Calculated properties

Compound & Space group & measured & Method & Result \\
\hline
AlO$_3$Si & P-31m & - & SevenNet-l3i5 (machine-learned potential) & C44 42.55 GPa; maximum phonon frequency at Γ (simulation cell) 769.0 1/cm; Hill-averaged Poisson ratio 0.254; longitudinal sound velocity v$_l$ (polycrystalline) 8.405 km/s; aggregate shear-wave velocity V$_S$ 4.827 km/s; elastic Debye temperature θ$_D$ 711.4 K \\
AlFe$_3$ & Immm & AlFe3 (Fm-3m): saturation moment per atom 1.3 μB & LDA & magnetic moment 1.3 μB/atom \\
MgCuAs & P63mc & - & LDA & calculated energy band gap 0.0 eV \\
Ba$_3$OSi & Pnma & - & r²SCAN & volume 31 Å^3/atom \\